Calculations on migration of hafnium in the plane of the coincidence interface between Ir(111) and the Ti-terminated (111) face of TiN (near-coincidence 16:13 cell, rotated through 13.9°, TiN layer under 0.8% and 0.8% in-plane strain) with RPBE (remark: the same calculation in r2SCAN missed its lab check; an idealized interface; metastable, as the host can rebuild around the defect) yield an energy of the Hf_Ir–V_Ir pair relative to the most stable Hf state there of 0.87 eV.